Compound	Space group	Case	Method	Remark	Result
Mg$_3$CuZn$_2$CdSi$_2$	#38	-	SG4	-	density of states within about 0.4 eV of the Fermi level 0.317 states/eV per atom
Cu$_2$GeS$_2$Te	#44	substitutional N impurity at the S site (N$_\text{S}$), 1 in 10	r²SCAN	-	lattice constant a 3.874 Å; lattice constant b 11.37 Å; lattice constant c 5.515 Å; mean distance from the doped site to its 4 nearest neighbours 1.918 Å; change in volume per atom -2.998 %
NaIn$_2$GaI$_4$	#10	neutral Na-on-Ga antisite (Na$_\text{Ga}$), 32-atom cell, from the pure elements	r²SCAN	-	formation energy -2.34 eV
CaAgCuSi$_2$	#119	(100) slab, 8.2 Å film	HSE06	doubtful	work function 3.91 eV
ordered InAs$_{0.4}$P$_{0.4}$Sb$_{0.2}$	#1	-	MACE-MPA-0 (machine-learned potential)	-	bulk modulus 55 GPa
SrGeN$_2$	#14	(001) slab, 10.5 Å film	HSE06	-	mean distance to the nearest neighbour 1.978 Å; distance between the film's outermost nuclei 9.505 Å; shortest distance between two atoms 1.777 Å
TiGa	P-1	neutral Ga interstitial, 32-atom cell	HISS	-	density of states within about 0.4 eV of the Fermi level 0.480 states/eV per atom
Ge$_{10}$Si$_5$C	#1	neutral Ge-site vacancy (V$_\text{Ge}$) (site 10 of 10), 32-atom cell	r2SCAN+SOC	doubtful: the average over energy may be far from the value at the Fermi level itself, and can even change the other way	density of states within about 0.4 eV of the Fermi level 0.088 states/eV per atom